When HfBaSi3O9 (space group P-6c2) is calculated with r2SCAN (remark: signs depend on the cell's orientation), the ions' part of the Pockels coefficient (r22) is -1.14 pm/V.

When PtP2O6F2 (space group P-3) (at 600 K) is calculated with r²SCAN+rVV10, the frequency below which heat is carried in 100 nm grains (50%) is 63 cm-1 and the frequency below which heat is carried in 100 nm grains (90%) is 209 cm-1.

When Hg2Ge2AsP3 (space group C2) is calculated with r2SCAN, the energy above hull is 22 meV/atom, the cohesive energy is 2.72 eV/atom, the density is 6.42 g/cm³ and the formation energy with spin-orbit coupling is -0.024 eV/atom.

When holes in InSrAs (space group Pnma) is calculated with r²SCAN + SOC (remark: The undoped crystal's own electrons and holes change the coefficient by 10 μV/K or more up to 10²⁰ per cm³ at 300 K, up to 10²⁰ at 600 K and up to 10²⁰ at 900 K, and the second set's often at heavier doping and lower temperature too. Those values, of which some even have their sign reversed, hang on the overlap, and on giving electrons and holes the same relaxation time. r2SCAN can close a real gap. HSE06 gives these bands no gap), the Seebeck coefficient at 600 K (doping 1e+18 per cm³) is -7 μV/K, the Seebeck coefficient at 600 K (doping 1e+19 per cm³) is -6 μV/K, the Seebeck coefficient at 600 K (doping 1e+20 per cm³) is 4 μV/K and the Seebeck coefficient at 600 K (doping 1e+21 per cm³) is 26 μV/K.